First-principles data

Q: What does r²SCAN give for Sr2Cu2In3 [C2/m]?
A: The imaginary part of the interband dielectric function at 3 eV is 10 and the imaginary part of the interband dielectric function at 5 eV is 4.3.

Q: What does r²SCAN give for ScCoRh2B [P4/mmm]?
A: The imaginary part of the interband dielectric function at 3 eV is 16 and the imaginary part of the interband dielectric function at 5 eV is 9.4.